First-principles data

| formula | symmetry | theory | remark | result |
|---|---|---|---|---|
| intermetallic La3Co | Pnma | DFT (r2SCAN) | - | formation enthalpy -0.02 eV per atom |
| BaLu2O4 (barium lutetium oxide) | Fd-3m | r²SCANh | - | calculated lowest direct bandgap 4.64 eV; theoretical density 7.83 g cm⁻³; decomposition energy (negative if stable) 45 meV/atom |
| Nd(OH)2Cl | P2_1/m | DFT (r2SCAN) | 4f moments left out | magnetic moment per atom 0.00 μB per atom |
| CaSnF6 (calcium tin fluoride) | R-3 | r²SCAN0 | - | formation enthalpy -3.40 eV per atom |